{"compound": "4H-CSi", "system": "Ti substituting for Si complexed with N substituting for C, energetically preferred configuration in each charge state", "method": "HSE06", "remark": "not checked against measurements", "change in defect formation energy at -1.5% volumetric strain under hydrostatic deformation, charge state 0 [meV]": 89, "change in defect formation energy at +1.5% volumetric strain under hydrostatic deformation, charge state 0 [meV]": -88, "formation energy at -2% (001) biaxial strain relative to the unstrained crystal, q = 0 [meV]": 344, "formation energy at +2% (001) biaxial strain relative to the unstrained crystal, q = 0 [meV]": -362, "change in defect formation energy at -1% strain under uniaxial stress along [100] for charge state 0, most favorable orientation [meV]": 51, "change in defect formation energy at +1% strain under uniaxial stress along [100] for charge state 0, most favorable orientation [meV]": -86}